Within HSE06, Au3 S2 Se4 Y3 [R3, rhombohedral] (remark: doubtful: it includes the strain energy of another functional's geometry) is found to have an excess enthalpy over a mechanical mixture of P3m1 AuYS$_{2}$ and P3m1 AuYSe$_{2}$ of -36.85 meV/atom.